DFT results

Q: What does optB88-vdW give for La2SeF2Cl2 (R-3m) (-2.4% uniaxial strain along [1-100])?
A: The calculated bandgap energy is 2.5 eV.

Q: What does HISS give for PbSi4C (Imm2) (-2.4% uniaxial strain along [010])?
A: The calculated bandgap energy is 0.0 eV.